Relaxed structures from a DFT study of Si on P's site at the In core of the 90° Shockley partial in InP (F-43m)

They can include metastable forms and reference structures, such as a clean host or a free molecule. Learned potentials proposed many of the starting structures, and made any amorphous part.

The defect in the dipole's cell (In288P287Si, charge -1), relaxed in r2SCAN:
576
Lattice="20.4103 -20.5032 0.021 22.9027 20.5032 -0.0398 0 0 16.707" pbc="T T T"
P 21.24 -17.528 0.039
In 23.628 -16.66 0.038
P 16.28 -14.118 0.037
P 23.511 -14.104 0.018
In 18.692 -13.256 0.031
P 11.42 -10.699 0.041
P 18.672 -10.691 0.015
In 13.846 -9.837 0.018
In 21.083 -9.831 0.006
In 30.662 -6.482 -0.005
In 9.007 -6.331 0.032
P 8.996 -3.75 0.036
In 3.998 -2.986 0.034
P 39.69 -0.439 0.002
In 1.164 0.423 0.036
P 36.868 2.919 0.023
P 7.948 3.066 -0.005
In 39.274 3.816 0.015
P 31.883 6.343 0.035
P 17.388 6.386 -0.016
P 24.592 6.42 -0.02
In 34.317 7.211 0.025
In 27.022 7.263 -0.01
P 19.824 9.817 -0.008
P 27.066 9.831 -0.005
In 15.048 10.666 0.015
In 22.225 10.686 -0.013
In 29.49 10.694 0.015
P 22.189 13.244 -0.007
P 29.488 13.27 0.002
In 17.367 14.107 0.012
In 24.596 14.1 -0.008
P 24.488 16.658 -0.012
In 19.608 17.52 0.004
P 37.646 -3.854 0.054
In 33.015 -3.056 0.139
P 3.605 -0.443 0.104
In 37.208 0.335 0.08
In 8.379 0.551 0.073
In 31.888 3.754 0.086
P 14.998 13.204 0.065
P 33.673 -0.699 0.53
P 12.778 -3.819 2.007
In 29.596 -3.038 2.049
P 29.975 -0.505 1.988
P 15.613 -0.413 1.958
P 22.916 -0.429 2.027
In 18.07 0.42 2.015
In 25.376 0.438 1.954
In 11.402 0.677 2.03
P 18.436 2.965 2.05
P 25.694 2.986 2.034
In 20.848 3.848 2.046
In 28.166 3.8 2.039
In 9.063 7.324 2.038
P 17.633 -17.524 2.131
In 20.034 -16.664 2.126
P 19.919 -14.106 2.113
P 27.087 -14.029 2.081
In 15.025 -13.302 2.127
In 22.317 -13.247 2.106
P 15.039 -10.717 2.113
P 22.283 -10.689 2.092
P 29.454 -10.647 2.068
In 31.871 -9.866 2.073
In 10.214 -9.796 2.13
In 17.459 -9.843 2.105
In 24.677 -9.818 2.087
P 17.517 -7.273 2.098
P 24.708 -7.267 2.074
P 31.861 -7.339 2.065
P 10.235 -7.205 2.123
In 12.687 -6.382 2.069
In 19.941 -6.413 2.084
In 27.107 -6.417 2.066
P 20.089 -3.851 2.076
P 27.197 -3.866 2.051
P 5.279 -3.803 2.128
In 15.248 -2.962 2.053
In 22.514 -2.971 2.054
In 7.712 -2.916 2.136
In 36.496 -2.882 2.149
In 4.876 0.441 2.146
In 40.889 0.424 2.077
P 4.418 2.979 2.098
P 11.347 3.184 2.104
In 35.579 3.64 2.14
In 6.757 3.938 2.08
In 13.779 3.922 2.068
P 35.514 6.269 2.101
P 20.978 6.405 2.064
P 28.238 6.375 2.067
P 13.826 6.457 2.069
In 30.68 7.212 2.128
In 16.232 7.269 2.074
In 23.387 7.278 2.065
P 16.241 9.811 2.093
P 23.435 9.838 2.076
P 30.704 9.801 2.102
In 18.629 10.684 2.078
In 25.85 10.698 2.079
P 18.582 13.232 2.084
P 25.833 13.264 2.082
In 20.971 14.096 2.08
In 28.252 14.131 2.087
P 20.851 16.645 2.073
In 23.238 17.506 2.071
P 22.903 20.054 2.071
In 34.229 -6.432 2.186
P 7.387 -0.35 2.248
P 36.047 -0.402 2.192
P 33.051 2.833 2.206
P 34.16 -3.907 2.27
In 32.388 0.315 2.419
In 28.806 0.422 4.016
P 30.654 -4.056 4.115
P 23.672 -3.843 4.146
In 11.615 -2.977 4.127
In 26.079 -2.98 4.137
P 12.298 -0.481 4.073
P 19.233 -0.424 4.135
P 26.409 -0.436 4.107
In 21.696 0.438 4.107
In 37.433 0.406 4.088
P 14.909 2.982 4.137
P 22.044 2.985 4.126
In 24.477 3.85 4.118
P 24.598 6.414 4.143
P 10.243 6.561 4.149
In 27.026 7.267 4.146
P 21.243 -17.526 4.213
In 23.634 -16.662 4.21
P 16.301 -14.102 4.209
P 23.515 -14.107 4.194
In 18.71 -13.248 4.2
In 25.898 -13.231 4.189
P 11.421 -10.706 4.211
P 18.685 -10.688 4.187
P 25.856 -10.683 4.174
In 13.84 -9.815 4.197
In 21.093 -9.83 4.18
In 28.251 -9.845 4.16
P 21.139 -7.272 4.167
P 28.251 -7.31 4.154
P 13.875 -7.232 4.187
In 30.668 -6.569 4.152
In 16.311 -6.38 4.177
In 23.541 -6.397 4.159
In 9.031 -6.276 4.214
P 37.717 -3.869 4.185
P 16.427 -3.807 4.172
P 9.058 -3.664 4.228
In 3.97 -2.991 4.203
In 18.888 -2.973 4.154
P 3.614 -0.441 4.183
P 39.858 -0.44 4.226
In 1.188 0.428 4.178
In 14.694 0.425 4.17
P 29.351 2.94 4.157
P 36.917 2.955 4.226
P 7.859 3.126 4.19
In 17.304 3.846 4.151
In 39.314 3.841 4.183
In 10.209 4.046 4.223
P 31.882 6.311 4.232
P 17.398 6.4 4.161
In 34.314 7.202 4.178
In 12.66 7.312 4.16
In 19.796 7.266 4.155
P 12.652 9.845 4.156
P 19.825 9.819 4.162
P 27.074 9.839 4.162
In 15.056 10.659 4.183
In 22.224 10.686 4.164
In 29.5 10.712 4.179
P 15.031 13.193 4.218
P 22.184 13.241 4.168
P 29.509 13.297 4.174
In 17.401 14.095 4.178
In 24.588 14.096 4.167
P 24.469 16.651 4.164
In 19.674 17.517 4.178
In 31.876 3.711 4.288
In 32.957 -3.097 4.375
In 8.38 0.619 4.448
P 32.284 -0.613 5.009
In 10.823 0.618 5.808
P 30.212 -0.624 5.887
P 24.713 -7.26 6.249
In 27.116 -6.423 6.242
P 27.205 -3.874 6.228
P 20.092 -3.848 6.231
In 29.612 -3.109 6.188
In 22.511 -2.969 6.229
P 36.26 -0.465 6.187
P 22.872 -0.424 6.199
In 25.288 0.467 6.195
P 18.472 2.976 6.234
P 25.663 3.008 6.219
P 11.425 3.073 6.216
In 20.879 3.849 6.223
In 13.817 3.889 6.242
In 28.117 3.853 6.206
P 13.836 6.436 6.23
P 20.99 6.408 6.239
P 28.222 6.414 6.245
In 23.398 7.27 6.234
P 23.43 9.829 6.25
P 17.643 -17.519 6.32
In 20.044 -16.66 6.309
P 19.921 -14.102 6.292
P 27.08 -14.047 6.293
In 15.079 -13.249 6.296
In 22.321 -13.245 6.284
P 15.062 -10.681 6.282
P 22.287 -10.687 6.27
P 29.45 -10.634 6.26
In 10.218 -9.796 6.295
In 17.481 -9.827 6.272
In 24.68 -9.812 6.259
In 31.865 -9.848 6.269
P 17.53 -7.263 6.252
P 31.861 -7.313 6.266
P 10.233 -7.204 6.298
In 34.255 -6.483 6.327
In 19.95 -6.406 6.25
In 12.675 -6.339 6.285
P 5.213 -3.854 6.292
P 12.745 -3.75 6.299
In 36.548 -3.012 6.271
In 7.618 -2.939 6.298
In 15.245 -2.932 6.285
P 7.01 -0.442 6.346
In 4.642 0.425 6.335
In 18.098 0.431 6.272
In 40.996 0.445 6.29
P 4.376 2.981 6.295
In 35.679 3.83 6.3
In 6.732 3.908 6.303
P 35.561 6.395 6.28
In 30.667 7.24 6.287
In 9.049 7.334 6.251
In 16.232 7.272 6.253
P 16.244 9.816 6.269
P 30.699 9.82 6.271
In 18.638 10.674 6.254
In 25.844 10.677 6.251
P 18.6 13.22 6.258
P 25.808 13.237 6.256
In 20.988 14.093 6.265
In 28.221 14.093 6.257
P 20.875 16.643 6.268
In 23.261 17.513 6.267
P 23.005 20.071 6.279
P 34.213 -3.944 6.406
P 15.64 -0.387 6.374
P 33.248 2.918 6.397
In 33.923 0.429 6.71
P 10.535 -0.469 8.107
In 29.095 0.439 8.094
P 26.589 -0.414 8.201
In 28.272 -9.778 8.341
P 13.899 -7.255 8.345
P 21.139 -7.263 8.342
P 28.307 -7.233 8.335
In 16.334 -6.414 8.345
In 23.545 -6.387 8.334
In 30.717 -6.412 8.344
P 16.48 -3.857 8.326
P 30.799 -3.853 8.317
P 23.686 -3.826 8.315
In 18.92 -2.991 8.327
In 11.278 -2.938 8.288
In 26.095 -2.944 8.299
P 19.342 -0.455 8.304
In 21.74 0.45 8.295
In 37.395 0.384 8.265
P 22.055 2.997 8.318
P 29.381 2.979 8.269
P 15.005 3.109 8.329
In 10.281 3.925 8.314
In 17.378 3.914 8.328
In 24.477 3.87 8.311
P 24.59 6.425 8.331
P 10.25 6.467 8.309
P 17.441 6.454 8.336
In 12.655 7.273 8.318
In 19.832 7.298 8.333
In 27.016 7.262 8.339
P 12.654 9.808 8.32
P 19.84 9.846 8.347
P 27.051 9.824 8.348
In 22.241 10.695 8.345
In 17.405 14.05 8.348
P 21.235 -17.526 8.407
In 23.616 -16.65 8.402
P 16.292 -14.109 8.39
P 23.516 -14.092 8.378
In 18.706 -13.251 8.381
In 25.889 -13.181 8.363
P 11.416 -10.684 8.393
P 18.682 -10.687 8.364
P 25.875 -10.634 8.35
In 13.844 -9.828 8.37
In 21.092 -9.825 8.357
In 8.954 -6.389 8.388
P 37.71 -3.912 8.365
P 8.86 -3.831 8.394
In 3.985 -2.993 8.4
P 39.807 -0.448 8.361
In 1.196 0.43 8.446
In 8.16 0.41 8.442
P 36.9 2.927 8.388
P 7.931 2.986 8.351
In 31.879 3.761 8.415
In 39.313 3.833 8.372
P 31.879 6.348 8.378
In 34.307 7.232 8.364
In 15.05 10.651 8.359
In 29.474 10.67 8.361
P 15.016 13.193 8.403
P 22.194 13.247 8.357
P 29.444 13.235 8.353
In 24.599 14.096 8.353
P 24.481 16.65 8.36
In 19.663 17.498 8.356
P 3.609 -0.448 8.484
In 14.524 0.599 8.504
In 33.214 -3.075 8.573
P 33.957 -0.609 9.193
In 12.054 0.609 9.811
P 35.984 -0.615 10.165
P 12.762 -3.74 10.298
P 29.983 -0.487 10.262
In 25.362 0.453 10.301
P 27.082 -14.05 10.431
P 22.286 -10.683 10.446
P 29.445 -10.65 10.419
In 31.862 -9.882 10.42
In 24.679 -9.806 10.439
P 31.85 -7.353 10.416
P 17.523 -7.279 10.441
P 24.715 -7.253 10.423
In 19.943 -6.413 10.431
In 27.115 -6.4 10.417
In 12.679 -6.324 10.398
P 20.094 -3.85 10.42
P 27.213 -3.846 10.389
In 22.514 -2.963 10.399
In 29.617 -3.031 10.389
In 15.282 -2.945 10.393
P 15.901 -0.454 10.401
P 22.917 -0.42 10.376
In 18.267 0.429 10.42
P 11.425 3.05 10.382
P 18.499 2.986 10.415
P 25.689 2.999 10.389
In 28.156 3.817 10.391
In 6.747 3.908 10.405
In 20.892 3.865 10.416
In 13.787 3.953 10.391
P 35.504 6.298 10.443
P 20.998 6.421 10.425
P 28.235 6.388 10.42
P 13.844 6.483 10.418
In 9.052 7.321 10.378
In 16.249 7.28 10.425
In 23.404 7.283 10.427
P 16.25 9.82 10.443
P 23.437 9.84 10.438
In 18.64 10.685 10.441
In 25.851 10.691 10.44
P 25.822 13.252 10.447
In 20.979 14.094 10.447
In 23.244 17.508 10.447
P 17.645 -17.519 10.497
In 20.046 -16.657 10.496
P 19.919 -14.101 10.472
In 15.029 -13.299 10.474
In 22.318 -13.241 10.465
P 15.042 -10.718 10.458
In 10.217 -9.783 10.485
In 17.464 -9.847 10.453
P 10.239 -7.194 10.471
In 34.236 -6.535 10.542
P 5.245 -3.829 10.496
In 36.523 -3.123 10.47
In 7.665 -2.936 10.527
In 40.888 0.434 10.48
P 4.398 2.974 10.46
In 35.546 3.692 10.453
In 30.673 7.23 10.469
P 30.704 9.814 10.45
P 18.589 13.234 10.456
In 28.238 14.112 10.451
P 20.854 16.647 10.455
P 22.902 20.058 10.473
In 4.82 0.433 10.554
P 33.018 2.879 10.562
P 34.173 -4.008 10.696
P 7.265 -0.392 10.669
In 32.306 0.402 10.865
P 12.327 -0.425 12.171
In 28.801 0.421 12.328
P 26.405 -0.43 12.444
In 10.242 3.996 12.445
In 25.895 -13.236 12.532
P 18.675 -10.7 12.541
P 25.849 -10.688 12.524
In 28.244 -9.854 12.514
In 13.839 -9.811 12.535
In 21.083 -9.836 12.533
P 21.132 -7.277 12.518
P 28.238 -7.319 12.505
P 13.878 -7.23 12.499
In 30.657 -6.593 12.509
In 16.319 -6.398 12.523
In 23.533 -6.397 12.508
P 30.625 -4.078 12.458
P 16.449 -3.834 12.506
P 23.663 -3.841 12.49
In 18.904 -2.979 12.505
In 26.068 -2.976 12.472
In 11.666 -2.898 12.46
P 39.583 -0.44 12.481
In 14.719 0.388 12.471
In 21.77 0.44 12.501
In 37.081 0.401 12.478
P 29.339 2.941 12.501
P 14.914 2.967 12.46
P 22.062 2.992 12.504
P 36.851 2.956 12.531
P 7.879 3.104 12.508
In 17.299 3.841 12.488
In 39.288 3.815 12.528
In 24.49 3.855 12.489
P 17.405 6.398 12.513
P 24.606 6.418 12.508
P 10.25 6.524 12.461
In 34.308 7.213 12.537
In 12.655 7.31 12.498
In 19.799 7.269 12.512
In 27.034 7.269 12.512
P 12.646 9.84 12.505
P 19.825 9.824 12.529
P 27.082 9.841 12.522
In 15.059 10.626 12.542
In 22.225 10.688 12.526
In 29.506 10.718 12.536
P 22.183 13.244 12.537
P 29.523 13.303 12.53
In 24.589 14.096 12.533
P 24.469 16.653 12.539
In 19.629 17.523 12.531
P 21.249 -17.529 12.582
In 23.639 -16.664 12.574
P 16.276 -14.124 12.561
P 23.511 -14.109 12.553
In 18.691 -13.263 12.556
P 11.42 -10.698 12.564
In 9.046 -6.26 12.565
P 37.681 -3.876 12.598
P 9.096 -3.65 12.573
In 3.973 -2.993 12.579
P 3.617 -0.442 12.621
P 19.338 -0.441 12.551
In 1.184 0.424 12.59
In 31.838 3.775 12.641
P 31.867 6.355 12.58
P 15.031 13.154 12.589
In 17.39 14.078 12.55
In 32.922 -3.138 12.762
In 8.416 0.599 12.757
P 32.192 -0.65 13.275
In 10.915 0.656 13.979
P 30.151 -0.663 14.205
In 29.555 -3.153 14.531
P 11.406 3.122 14.508
In 13.794 3.905 14.53
P 19.902 -14.115 14.647
P 27.087 -14.044 14.634
In 22.304 -13.256 14.638
P 15.054 -10.684 14.626
P 22.271 -10.698 14.624
P 29.446 -10.662 14.603
In 31.857 -9.87 14.621
In 17.474 -9.833 14.628
In 24.665 -9.826 14.609
P 17.526 -7.27 14.61
P 24.691 -7.275 14.599
P 31.837 -7.343 14.622
P 10.245 -7.203 14.647
In 12.692 -6.365 14.609
In 19.946 -6.413 14.607
In 27.093 -6.445 14.594
P 20.094 -3.856 14.591
P 27.152 -3.896 14.569
P 12.781 -3.8 14.601
In 15.256 -2.983 14.611
In 22.516 -2.976 14.589
P 36.057 -0.456 14.605
P 22.911 -0.434 14.596
In 18.104 0.423 14.622
In 40.802 0.417 14.595
In 25.331 0.455 14.576
P 4.412 2.979 14.647
P 18.438 2.97 14.593
P 25.673 3 14.586
In 20.856 3.843 14.588
In 28.127 3.837 14.577
In 6.762 3.92 14.607
P 13.838 6.446 14.573
P 20.981 6.402 14.598
P 28.229 6.403 14.607
P 35.552 6.381 14.627
In 9.066 7.306 14.569
In 16.235 7.269 14.602
In 23.394 7.268 14.595
P 16.244 9.811 14.636
P 23.435 9.828 14.608
P 30.702 9.827 14.632
In 18.631 10.686 14.617
In 25.852 10.682 14.61
P 18.581 13.236 14.64
P 25.828 13.245 14.614
In 20.968 14.108 14.62
In 28.245 14.107 14.615
P 20.838 16.663 14.624
In 23.229 17.522 14.62
P 22.864 20.07 14.609
P 17.609 -17.527 14.661
In 20.021 -16.675 14.66
In 15.067 -13.255 14.652
In 10.221 -9.795 14.656
In 34.23 -6.52 14.684
P 5.263 -3.834 14.65
In 36.453 -2.99 14.672
In 7.689 -2.942 14.661
P 15.646 -0.436 14.676
In 4.749 0.431 14.729
P 33.188 2.963 14.715
In 35.63 3.809 14.661
In 30.666 7.248 14.66
P 34.153 -4.001 14.771
P 7.168 -0.423 14.772
In 33.627 0.449 15.049
Si 11.515 -0.321 16.387
In 29.159 0.402 16.487
P 26.63 -0.434 16.573
In 14.241 0.49 16.627
P 29.397 2.954 16.632
In 10.301 3.971 16.622
In 25.884 -13.199 16.708
P 25.856 -10.658 16.7
In 28.256 -9.827 16.689
P 13.898 -7.266 16.696
P 21.131 -7.27 16.701
P 28.259 -7.289 16.686
In 16.331 -6.416 16.705
In 23.538 -6.399 16.693
P 30.662 -3.953 16.662
P 16.47 -3.857 16.693
P 23.682 -3.839 16.677
In 18.913 -3.003 16.684
In 26.093 -2.957 16.665
In 11.479 -2.897 16.665
P 19.298 -0.46 16.682
In 21.718 0.437 16.667
P 14.839 3 16.663
P 22.042 2.986 16.674
In 17.262 3.828 16.677
In 24.472 3.862 16.671
P 10.262 6.499 16.661
In 12.671 7.281 16.667
In 19.787 7.26 16.685
P 12.657 9.812 16.678
